Computed values

melt-quenched amorphous InGaZnO$_{4}$ (quench rate 270 K/ps), In atom (bonded to 6 O at 2.08 to 2.37 Å), defect-free quenched configuration #6 | HSE06 on r2SCAN geometries (remark: such values missed their lab check, which had only other elements; a learned potential made the glass) | ¹¹⁵In quadrupolar coupling constant C_Q: 219 MHz